Computed values

When Fe2Sb3(10-11) (space group R-3c) (t_film = 10.4 Å) is calculated with SCAN+rVV10 (remark: doubtful: it includes the strain energy of another functional's geometry), the surface energy is 1.18 J/m². When Zr2ZnN(001) (space group Cmcm) (t_film = 8.8 Å) is calculated with HSE (remark: doubtful: it includes the strain energy of another functional's geometry), the surface energy is 1.69 J/m². We ran GGA-PBEsol on AgCuNiSn(10-10) (space group R-3m) (t_film = 3.8 Å) and found that its surface energy is 1.28 J/m². When La4YIn5(101) (space group P4/mmm) (t_film = 11.2 Å) is calculated with GGA-PBEsol, the surface energy is 1.16 J/m². When the (010) surface of La3Al3Si (space group Imm2) (6.6 Å film) is calculated with r2SCAN+SOC (remark: doubtful: it includes the strain energy of another functional's geometry), the surface energy is 1.18 J/m². We ran r2SCAN+D4+SOC on LiSrZnF6(11-20) (space group P312) (t_film = 7.7 Å) (remark: doubtful: it includes the strain energy of another functional's geometry) and found that its surface energy is 0.56 J/m². We ran BEEF-vdW on the (010) surface of Sn2Te5 (space group C2/m) (4.3 Å film) (remark: doubtful: it includes the strain energy of another functional's geometry) and found that its surface energy is 0.26 J/m². When the (010) face of Pu (plutonium) (space group Fddd) (t_film = 9.7 Å) is calculated with PBEsol+SOC, the surface energy is 2.22 J/m². When the (11-20) surface of Hf6SnC (space group R-3) (4.2 Å film) is calculated with PET-OMAD-S (machine-learned potential), the surface energy is 1.77 J/m². When MgZrN2(110) (space group I4_1/amd) (t_film = 7.9 Å) is calculated with PET-OMAD-S (machine-learned potential), the surface energy is 2.70 J/m². When the (001) surface of La2CrO6 (space group C2/c) (8.0 Å film) is calculated with SevenNet-l3i5 (machine-learned potential), the surface energy is 0.54 J/m². We ran r²SCAN on La2PdAs(001) (space group Cmcm) (t_film = 8.7 Å) and found that its surface energy is 1.12 J/m². When the (10-10) surface of NbV5 (space group P-3m1) (11.1 Å film) is calculated with AM05 (remark: doubtful: it includes the strain energy of another functional's geometry), the surface energy is 3.03 J/m². We ran PET-OMAD-S (machine-learned potential) on the (001) surface of La3Au2Si4 (space group C2/m) (8.3 Å film) and found that its surface energy is 0.84 J/m². We ran PET-OMat-S (machine-learned potential) on CoGa2(001) (space group Cmcm) (t_film = 6.9 Å) and found that its surface energy is 1.19 J/m². When Ba7GaBi2O2(001) (space group I4/mmm) (t_film = 14.4 Å) is calculated with optPBE-vdW (remark: doubtful: it includes the strain energy of another functional's geometry), the surface energy is 0.39 J/m². When KRhSe2(11-20) (space group R3m) (t_film = 9.6 Å) is calculated with r²SCAN, the surface energy is 0.70 J/m². When AuInTe2(001) (space group I-42m) (t_film = 20.7 Å) is calculated with MACE-MPA-0+D3(BJ) (machine-learned potential), the surface energy is 0.26 J/m². We ran SCAN+rVV10 on WAlO4(010) (space group Cmmm) (t_film = 13.3 Å) (remark: doubtful: it includes the strain energy of another functional's geometry) and found that its surface energy is 1.20 J/m². When Rb2MoO2S2(001) (space group C2/c) (t_film = 12.7 Å) is calculated with DFT-LDA (remark: doubtful: it includes the strain energy of another functional's geometry), the surface energy is 0.21 J/m². We ran vdW-DF-C09 on the (001) surface of SrMg4Ag2 (space group P42/mnm) (4.6 Å film) (remark: doubtful: it includes the strain energy of another functional's geometry) and found that its surface energy is 1.05 J/m². We ran TM on the (0001) face of V (vanadium) (space group Im-3m) (t_film = 10.6 Å) (remark: doubtful: it includes the strain energy of another functional's geometry) and found that its surface energy is 3.30 J/m². As measured, V (bcc, Im-3m) has a mean surface energy of 2.5 J/m². We ran r2SCAN+rVV10 on the (010) surface of cotunnite-type MnF2 (space group Pnma) (10.5 Å film) (remark: not the ground state; doubtful: the cells may differ in a second way, such as a distortion that only some of them made, so their differences needn't come from the stated change) and found that its surface energy is 0.62 J/m². We ran mBEEF on rock salt yttrium monosulfide(001) (space group Fm-3m) (t_film = 10.9 Å) (remark: doubtful: it includes the strain energy of another functional's geometry) and found that its surface energy is 0.54 J/m².